DFT results

compound, symmetry, functional, result
FeRh5Pd2, I4/mmm, r²SCAN, volume magnetization μ_0M 0.57 T; electron spin polarisation at ε_F -9 %
Rb2BaZn2S4, C2/m, r2SCAN+rVV10, energy above hull (E_hull) 45 meV/atom; cohesive energy (E_coh) 3.60 eV/atom; density 3.73 g/cm³
Y2H2S, P-3m1, r²SCAN, average interband contribution to Im(ε) in the 800–2500 nm range 12
Mn5Ru6Ga, Cmmm, r²SCAN, distance between the nearest manganese and ruthenium atoms 2.57 angstrom; distance between the nearest ruthenium and gallium atoms 2.60 angstrom
CsHgS2O8, P-3, r²SCAN, cell volume per atom 17 A^3/atom
ZnTlRbBr4, P2_1/m, r2SCAN+rVV10 shifted to the HSE06 gap, long-wavelength refractive index 1.89; ε_∞ 3.57; real part of the complex refractive index at 589 nm 1.94; long-wavelength Δn 0.044; birefringence at 589 nm 0.050; reciprocal dispersive power 25
NiCo(TeO3)2, C2, r2SCAN+U shifted to the HSE06 gap, direct absorption onset at α = 1 μm⁻¹ 4.21 eV; calculated optical absorption onset relative to E_g 0.52 eV; direct absorption onset at α = 10 μm⁻¹ 4.52 eV; optical absorption coefficient for vertical transitions at a wavelength of 589 nm 0.00 per μm; η_max of an ideal 0.5 μm thick solar cell (direct transitions only) 0.0 %
Ru2SrAsP, I4mm, r²SCAN, plasma frequency 3.59 eV; Fermi-surface rms average of v_F 5.38 ×10⁵ m/s; resistivity–mean free path product (ρλ) 21.6 ×10⁻¹⁶ Ω m²; min. plasma freq. 3.30 eV; Drude plasma energy (maximum over directions) 3.72 eV; product of resistivity and electron mean free path along the most favourable axis 20.6 ×10⁻¹⁶ Ω m²
Zn10Cu2Sc, Fmmm, r²SCAN, real part of the dielectric function at 633 nm -4.7; ε_2 at 633 nm 18
NiMg14CuO16, Pmmm, r2SCAN+U shifted to the HSE06 gap, long-wavelength refractive index 1.79; ε_∞ 3.21; real part of the complex refractive index at 589 nm 1.88; long-wavelength Δn 0.186; birefringence at 589 nm 0.348; direct absorption onset at α = 1 μm⁻¹ 2.72 eV
FeVP2O8, P2_1/m, r2SCAN+U, K/G 1.19; longitudinal sound velocity 6.20 km s⁻¹; shear-wave speed c_s 3.91 km s⁻¹; Debye sound velocity v_D 4.30 km s⁻¹; Debye temperature 565 K; minimal lattice thermal conductivity (k_min) 1.5 W/m·K
GaPdHf2, Amm2, r²SCAN, number of electrons in occupied 5d states per Hf atom 2.9; Hf 5d-band center vs. E_F (occupied states) -2.19 eV; number of electrons in occupied 4d states per Pd atom 9.1; Pd 4d-band center vs. E_F (occupied states) -4.06 eV; number of electrons in occupied 4s states per Ga atom 1.1; Ga 4s-band center vs. E_F (occupied states) -6.97 eV
ZnCo5Hf4, P4/mmm, r²SCAN, avg. Bader charge (Hf) 1.39 e; avg. Bader charge (Co) -1.11 e; avg. Bader charge (Zn) -0.03 e
BiAg2CsS3, P2_1/c, r2SCAN+rVV10, 11 component of the elastic stiffness tensor in Voigt notation 63.2 GPa; 12 component of the elastic stiffness tensor in Voigt notation 17.2 GPa; 13 component of the elastic stiffness tensor in Voigt notation 22.9 GPa; 22 component of the elastic stiffness tensor in Voigt notation 54.0 GPa; 23 component of the elastic stiffness tensor in Voigt notation 23.5 GPa; 33 component of the elastic stiffness tensor in Voigt notation 51.7 GPa
VTe4, P4/mcc, r2SCAN+rVV10, "effective mass of holes in the a–b plane 0.31 m_0; c-axis hole mass m_h,c 14 m_0"
SrCo2AsN, Cmcm, r²SCAN, number of electrons in occupied 2p states per N atom 4.4; N 2p-band center vs. E_F (occupied states) -4.43 eV
AgGeTeSe, P4mm, r2SCAN+rVV10, λ at the reflectance dip 670 nm; reflectivity at the dip 26 %
Pt4Zr3Sb4, I-42m, r2SCAN + SOC, VB spin splitting 0.00 meV; valence-band spin-splitting coefficient α 0.10 eV Å; spin-splitting energy ΔE (CB) 23 meV; spin-splitting coefficient α for conduction electrons 0.41 eV Å
Mn5Sr6O15, R32, r2SCAN+U, bulk modulus B_0 111 GPa
Ca2Pt7Al12, P-6, r²SCAN, width of the hyperbolic region 0.00 eV; average interband contribution to Im(ε) in the 800–2500 nm range 39
Sn2VNb5, P-4m2, r²SCAN, N(E_F) with SOC 0.97 per eV per atom
Pd8LaCaB2, P6/mmm, r²SCAN, Ca 3d projected DOS at the Fermi level (states/eV per Ca atom) 0.10; La 5d projected DOS at the Fermi level (states/eV per La atom) 0.26; La 4f projected DOS at the Fermi level (states/eV per La atom) 0.043; Pd 4d projected DOS at the Fermi level (states/eV per Pd atom) 0.12; B 2p projected DOS at the Fermi level (states/eV per B atom) 0.20
Na2Rb3As4, C2/m, r2SCAN+rVV10, cell volume per atom 31 A^3/atom
Ba2RhCuSb2, P-6m2, r2SCAN+rVV10, Ba 5d projected DOS at the Fermi level (states/eV per Ba atom) 0.38; Rh 4d projected DOS at the Fermi level (states/eV per Rh atom) 1.63; Cu 3d projected DOS at the Fermi level (states/eV per Cu atom) 0.12; Sb 5s projected DOS at the Fermi level (states/eV per Sb atom) 0.017; Sb 5p projected DOS at the Fermi level (states/eV per Sb atom) 0.74